compound, space group, case, method, remark, A_iso(⁸⁹Y) [MHz], axial component b of the ⁸⁹Y hyperfine tensor (where A∥ = a + 2b) [MHz]
cubic Y2O3, Ia-3, "Hf on Y's site next to a vacancy of O, charge 0, spin 1/2, on the Y site with 6 O at a mean 2.28 Å, about C1 symmetry, nucleus: Y with 5 O at 2.27 to 2.34 Å, 3.92 Å from the atom with the most spin", r2SCAN on HSE06 geometries, "hardly checked against measurements for such a metal; the orbital term is left out, and may be large; the isotropic part lacks core polarization", -61.5, -3.15
HfZrO4, Pc, "Y on Hf's site next to interstitial H, polar orthorhombic phase, Hf and Zr in alternate (001) planes, charge -1, spin 1/2, about C1 symmetry, nucleus: Y with 7 O at 2.16 to 2.38 Å and 1 H at 2.41 Å, part of the defect, 3.39 Å from the atom with the most spin", DD-PBE0 on HSE06 geometries, hardly checked against measurements for such a metal; this charge is never the stable one; the isotropic part lacks core polarization, 1.62, -0.59
ferroelectric orthorhombic hafnium oxide, -, "F–Y defect pair (FO–YHf), charge +1, spin 1/2, on the O site with 3 Hf at a mean 2.10 Å, about C1 symmetry, nucleus: Y with 6 O at 2.19 to 2.36 Å and 1 F at 2.20 Å, part of the defect, 2.36 Å from the atom with the most spin", DD-PBE0 on HSE06 geometries, the electron may be partly the host's own; the isotropic part lacks core polarization, 1.75, -0.53
wurtzite aluminum nitride, "P63mc, no. 186", "Ca–Y defect pair (CaAl–YAl), charge +1, spin 1, about Cs symmetry, nucleus: Y with 5 N at 2.13 to 2.96 Å, part of the defect, 4.67 Å from the atom with the most spin", hybrid DFT (HSE06), the isotropic part lacks core polarization, 0.14, -0.06
α-quartz GeO2, P3121, "Si on Ge's site next to Y on Ge's site, charge 0, spin 1/2, about C1 symmetry, nucleus: Y with 6 O at 2.04 to 3.06 Å, part of the defect, 2.48 Å from the atom with the most spin", hybrid DFT (HSE06), "a lower, rearranged state exists; the isotropic part lacks core polarization", 4.88, 0.06
α-alumina, "R-3c, no. 167", "C–Y defect pair (CO–YAl), charge 0, spin 1, about C1 symmetry, nucleus: Y with 5 O at 2.06 to 2.33 Å and 1 C at 2.35 Å, part of the defect, 2.35 Å from the atom with the most spin", r2SCAN on HSE06 geometries, the isotropic part lacks core polarization, -31.1, -5.12
A-type lanthanum oxide, -, "Y–Y defect pair (YLa–YLa), charge +1, spin 1/2, about Cs symmetry, nucleus: Y with 7 O at 2.22 to 2.89 Å, part of the defect, 2.56 Å from the atom with the most spin, mean of 2 alike", DD-PBE0 on HSE06 geometries, the isotropic part lacks core polarization, 9.07, 0.34